With transition-state theory with Eckart tunneling on CCSD(T)//ωB97X-D3(BJ), we obtain for the bimolecular gas-phase exchange SiH2I2 + SiH2Cl2 → SiHClI2 + SiH3Cl (remark: not checked against measurements; its basis overbinds saddles with such heavy atoms, so the barrier is probably too low) a log₁₀ of the second-order rate constant (cm³ molecule⁻¹ s⁻¹) in the infinite-pressure limit at 100 °C of -40.1, a log₁₀ of the second-order rate constant (cm³ molecule⁻¹ s⁻¹) in the infinite-pressure limit at 200 °C of -34.7, a log₁₀ of the second-order rate constant (cm³ molecule⁻¹ s⁻¹) in the infinite-pressure limit at 300 °C of -31.2 and a log₁₀ of the second-order rate constant (cm³ molecule⁻¹ s⁻¹) in the infinite-pressure limit at 400 °C of -28.8. Calculations on Sb_N defect in a freestanding h-BN monolayer with HSE06 (remark: depends on the cell's size; not checked against measurements) yield a formation energy when neutral (from solid Sb and N2 gas) of 6.30 eV. With rev-vdW-DF2, we obtain for transfer of CH from adsorbed W(CH) to the W(110) surface, leaving a W adatom a W-C separation at the saddle point for the dissociating bond of 2.73 angstrom, a modulus of the imaginary harmonic frequency of the transition structure on a rigid slab of 28 cm-1, a total net Bader charge of the adsorbed species in the TS geometry of -1.06 e and a ΔE_ZPE‡ for the forward reaction of 0.00 eV. Calculations on the aqueous cleavage of the Si-N bond of Si(NH2)2F-NHSiH3 (a cluster model of silicon nitride) by NH2OH (by its O) (with 3 extra explicit water molecules and 1 M etchant, via an associative route other than the lowest route identified) with PBE0-D3(BJ)/SMD//B3LYP-D4 (remark: this method missed its lab check; ωB97M-V's Si-N barriers are far below those from measured etch rates) yield a Gibbs free energy of activation ΔG‡ at 25 °C for the greatest climb from the reactants or any previously reached minimum of 60.8 kJ mol⁻¹. With rev-vdW-DF2, we obtain for interstitial oxygen just below the silicon-terminated (112) surface of tetragonal MoSi2 (O: 1.2 at./nm², strongest-binding site ≤ 2.15 Å deep) a lowest of the three O normal-mode frequencies in a rigid host of 276 cm-1, an intermediate frequency among the three frozen-host vibrational modes of the oxygen atom of 347 cm-1 and a highest of the three O normal-mode frequencies in a rigid host of 530 cm-1. With r2SCAN ΔSCF, we obtain for an O atom (neighbours Ga at 1.81 Å (which has 4 O), Ga at 1.87 Å (4 O), In at 2.23 Å (6 O)) in reduced-density amorphous InGaZnO4 (ρ = 5.24 g cm⁻³) (sample 3, generated by quenching, no defect introduced) (remark: not checked against measurements; a learned potential made the glass) an E_B(O 1s) − ⟨E_B(O 1s, defect-free film)⟩ of 0.17 eV. With ωB97M(2)//PBE0-D3(BJ), we obtain for the gas-phase reaction MoOBr → MoO + Br (remark: not checked against measurements) a ΔH_rxn at 298 K of 410.9 kJ mol⁻¹. Calculations on the reactant complex of the gas-phase ligand exchange Ir(MeCp)(cod) + AlH3 → IrH(cod) + AlH2(MeCp) (singlet; cod: 1,5-cyclooctadiene) with ωB97X-D3(BJ) yield a d(Al–C) for the bond formed by the reaction of 2.83 angstrom and a Mayer bond order of the new Al–C bond made by the reaction of 0.10. Calculations on the reaction Hf(NO3)4 → Hf(NO3)3* + NO3* on amorphous Al2O3 with 7.2 OH per nm² (1.11 nm² cell) with ωB97M-V//r2SCAN+rVV10 (remark: r2SCAN+rVV10 missed its lab check on barriers; a lower path may exist; one patch of a glass that a learned potential made; other bonds change too; the slab has a lower form) yield a ΔE‡ relative to the separated reactants of -0.61 eV. With RPBE//rev-vdW-DF2, we obtain for the dissociation of adsorbed CH2 into adsorbed CH and H on Ru(10-15) (remark: not checked against measurements) a Δ_rE for separately adsorbed species of -0.50 eV. With r²SCAN, we obtain for Cl on a Ru site at the Σ7 (321)[$\bar{1}$11] symmetric tilt grain boundary of CsCl-structured RuAl (one solute per 1.00 nm² of boundary area) (remark: not checked against measurements; the host has moments that may be an artifact) a Rice-Wang embrittlement energy per solute atom, signed negative for embrittlers and positive for cohesion enhancers, solute at its lowest-energy site on either fracture surface of -3.76 eV, a solute-induced change in work of separation, with the solute at its most stable site on either fracture surface of -0.60 J/m2 and a free surface segregation energy E_seg (bulk RuAl substitutional reference, solute in its lowest-energy site on either fracture surface, exothermic negative) of -5.40 eV. Calculations on the gas-phase reaction Al(CH2CHCH2)Cl2 → Al(CH2CHCH)Cl + HCl with transition-state theory on r2SCAN-D4//PBE0-D3(BJ) with Lindemann falloff (remark: the same calculation in ωB97M-V missed its lab check on main-group rates; the saddle lies below the separated products) yield a log10 of the pressure-dependent rate constant in s⁻¹ at 300 °C and 100 Pa of N2 of -7.3. Calculations on the gas-phase reaction Ru(MeCp)(dmpd) + NH3 → Ru(MeCp)(NH2) + Hdmpd (dmpd: 2,4-dimethylpentadienyl) with transition-state theory on CCSD(T)//PBE0-D3(BJ) (remark: not checked against measurements; the saddle lies below the separated products; the barrier from the reactants' complex may be much higher) yield a log10 of the pseudo-first-order rate coefficient (s⁻¹) at 200 °C under 100 Pa of the co-reactant of -14.8, a log10 of the pseudo-first-order rate coefficient (s⁻¹) at 300 °C under 100 Pa of the co-reactant of -10.5 and a log10 of the pseudo-first-order rate coefficient (s⁻¹) at 400 °C under 100 Pa of the co-reactant of -7.4. With ωB97M-V//ωB97X-D3(BJ), we obtain for the gas-phase dissociation CH2(SiMe3)2⁺ → (CH3)3SiCH2Si(CH2)(CH3)2⁺ (rearranged) + H (parent molecule: bis(trimethylsilyl)methane) (remark: not checked against measurements) a D(0 K) of 1.33 eV. Calculations on SiO2(101)-supported Ir_3 (α-cristobalite phase, 2.4 –OSiMe3 and 2.4 –OH per nm² of surface) (most favorable stacked or standing-up configuration) with r2SCAN+rVV10 (remark: may include a change of the surface itself; an atom lies within the surface) yield a minimum Ir-Ir interatomic distance in the cluster of 2.36 angstrom, a min. distance to a surface hydrogen atom of 2.03 angstrom, a Bader net charge on the supported cluster (positive = electron-deficient) of 0.00 e, a cluster net spin magnetic moment from Hirshfeld analysis of 2.9 μB and a cluster–support adhesion energy, E_adh (gas-phase cluster fixed in the adsorbed geometry as reference, positive for binding) of 2.65 eV. Calculations on Si–O bond cleavage in Si(OSiH3)(OH)2-OSiH3 (a cluster model of SiO2) by H3PO4 in aqueous solution (3 additional explicit water molecules, 1 M etchant, associative mechanism) with ωB97M-V/C-PCM//B3LYP-D4 (remark: this method missed its lab check; the change with temperature is unreliable) yield a base-10 logarithm of the per-bond Eyring rate in s⁻¹ at 80 °C and an etchant concentration of 1 mol L⁻¹ of 0.6 and a base-10 logarithm of the per-bond Eyring rate in s⁻¹ at 160 °C and an etchant concentration of 1 mol L⁻¹ of 0.6.